Simulation summary

Formula	Symmetry	Case	Theory	Result
rhombohedral VTi₄C₂N₃	R3m	substitutional lead on the titanium site (Pb_Ti) (site 1 of 4), site fraction 1/16	PBEsol+DMFT	largest persistent d-electron local moment in the paramagnet 0.431 μ_B; largest equal-time local magnetic moment of any d shell 1.845 μ_B
6R-TaSe₂	-	substitutional chromium on the tantalum site (Cr_Ta) (site 1 of 2), site fraction 1/8	PBEsol+DMFT	largest persistent d-electron local moment in the paramagnet 3.026 μ_B; largest equal-time local magnetic moment of any d shell 3.296 μ_B
cubic Mn₂CuS₄	Fd3̄m	-	PBEsol+DMFT	largest persistent d-electron local moment in the paramagnet 2.644 μ_B; largest equal-time local magnetic moment of any d shell 2.985 μ_B
monoclinic NbTaY₆O₁₄	C2/m	neutral niobium self-interstitial (Nbᵢ), 44-atom supercell	PBEsol+DMFT	largest persistent d-electron local moment in the paramagnet 0.751 μ_B; largest equal-time local magnetic moment of any d shell 1.523 μ_B
orthorhombic Ni₅Cr	Amm2	-	PBEsol+DMFT	largest persistent d-electron local moment in the paramagnet 0.853 μ_B; largest equal-time local magnetic moment of any d shell 2.243 μ_B; m*/m_band 1.835
monoclinic CoNb₂Si₂	C2/m	(010) surface, 3.7 Å thick film	PBEsol+DMFT	largest persistent d-electron local moment in the paramagnet 0.265 μ_B; largest equal-time local magnetic moment of any d shell 1.774 μ_B; m*/m_band 1.249
monoclinic Pd₂Pt₃Fe₄	C2/m	-	PBEsol+DMFT	largest persistent d-electron local moment in the paramagnet 2.776 μ_B; largest equal-time local magnetic moment of any d shell 2.937 μ_B
monoclinic ZnNi₈Ir₂	C2/m	-	PBEsol+DMFT	largest persistent d-electron local moment in the paramagnet 0.197 μ_B; largest equal-time local magnetic moment of any d shell 1.040 μ_B; m*/m_band 1.615
Rh₈Ru	-	(100) surface slab, roughly 8 Å in thickness, a {110} face of the cubic parent, outermost rhodium substituted with gold	PBEsol+DMFT	largest persistent d-electron local moment in the paramagnet 0.390 μ_B; largest equal-time local magnetic moment of any d shell 1.665 μ_B; m*/m_band 1.256
tetragonal Ni₂RhHf	P4/mmm	substitutional iridium on the rhodium site (Ir_Rh), site fraction 1/8	PBEsol+DMFT	largest persistent d-electron local moment in the paramagnet 0.160 μ_B; largest equal-time local magnetic moment of any d shell 1.185 μ_B
tetragonal FeIrCaGe₂	I4̄m2	-	PBEsol+DMFT	largest persistent d-electron local moment in the paramagnet 1.375 μ_B; largest equal-time local magnetic moment of any d shell 2.111 μ_B
cubic Fe₃LiC	Pm3̄m	-	PBEsol+DMFT	largest persistent d-electron local moment in the paramagnet 1.232 μ_B; largest equal-time local magnetic moment of any d shell 2.068 μ_B; m*/m_band 3.301